Simulation summary

With optB86b-vdW, we obtain for AgRh in P4/mmm a ρ × λ (directional average) of 6.093 10⁻¹⁶ Ω m², a basal-plane ρλ of 5.375 10⁻¹⁶ Ω m² and a c-axis resistivity–mean free path product of 8.316 10⁻¹⁶ Ω m².